Simulation summary

- the gas-phase dissociative ionization e⁻ + AlF3(CO) → AlF2(CO) + F⁺ + 2 e⁻: r²SCAN-D4//ωB97X-D3(BJ) (remark: not checked against measurements) Eth (thermochemical, 0 K) 24.07 eV
- reaction of Al(CH₃)₂Cl with SiH₂Cl₂ to form Al(SiHCl₂)(CH₃)Cl and CH₄ in the gas phase: r²SCAN-D4//ωB97X-D3(BJ) (remark: not checked against measurements) enthalpy of reaction at 298 K -0.5 kJ mol⁻¹
- short-circuited TiN(111)/Hf₀.₅Zr₀.₅O₂(001)/TiN(111) capacitor with a polar Pca2_1 film and Ti-terminated electrodes, film: 8 cation layers of ordered alloy, electrodes: rock-salt TiN strained to film, model: abrupt and single-domain, P reference: cubic fluorite, top interface: 1/2 F added per outermost cation, P direction: toward top: LDA on r²SCAN+rVV10 geometries (remark: not checked against measurements; the reference film became distorted at an interface; includes any change in the interface's reconstruction) energy change from the stoichiometric interface (relative to F2 at 0 K, uncorrected) -4.96 eV per F added
- hexagonal palladium silicide: RPBE + Boltzmann transport (remark: the same calculation in r2SCAN missed its lab check; the phonons aren't converged) electron-phonon resistivity at 373 K along [100] 34.6 micro-ohm cm, c-axis phonon-limited resistivity at 373 K 25.3 micro-ohm cm, phonon-limited electrical resistivity at 373 K, averaged over directions 30.8 micro-ohm cm
- amorphous GeS2, reaction Ge-S + HF → Ge-F + H-S of one molecule with one Ge-S bond, at one 2.25 Å bond picked for a low transition state, with the attacked Ge bonded to 4 S, and the leaving S to 2 Ge at an angle of 104° to the bond, at the transition state: r²SCAN+rVV10 (remark: a learned potential made the glass; other bonds change too; the highest of 2 saddles; a higher saddle may lie on the way) net Bader charge of the germanium atom under attack 1.34 e, QTAIM charge of the leaving S atom -0.72 e, net Bader charge on the reacting molecule's F -0.80 e, net Bader charge on the transferring H 0.72 e
- bare Pnma-NiSi(010) (shortest cell edge along b), Cl atom (bonded to Sn) of intact adsorbed SnCl4, adsorbed at a surface density of 0.89 × 10¹⁴ per cm²: RPBE ΔSCF on r²SCAN+rVV10 geometries (remark: its lab check passed, but had no case like this; the thin slab distorts; the surface is metastable, as it has a lower form; partly dissociated, with a bond stretched by over 18%; at best metastable, as a reacted form is lower; a charge-transfer final state, so the main line may lie higher) Cl 2p3/2 core-level binding energy relative to EF (calibrated against one experimental peak) 198.39 eV
- gas-phase fragmentation WH₂Cl⁺ → WH₂⁺ + Cl with rearrangement of the fragment ion: ωB97M-V//ωB97X-D3(BJ) (remark: not checked against measurements) fragmentation energy at 0 K 4.39 eV
- TiF₄(g) + 12 SiH₂Cl₂(g) → TiSi₂(s) + 8 SiHCl₃(g) + 2 SiF₂(g) + 8 H₂(g): RPBE//rev-vdW-DF2 (remark: this method missed its lab check, putting depositions too far uphill) ΔE_rxn (electronic) 2.31 eV, Gibbs free energy of reaction at 200 °C and 1 bar partial pressure of each gas -0.31 eV, Gibbs free energy of reaction at 300 °C and 1 bar partial pressure of each gas -0.78 eV, Gibbs free energy of reaction at 400 °C and 1 bar partial pressure of each gas -1.26 eV